| formula | space group | theory | energy of mixing from NbRu2Ga and NbRu2In in the Fm-3m structure [meV/atom] |
|---|---|---|---|
| Nb3Ru6InGa2 | Immm | HSE12s | 9.441 |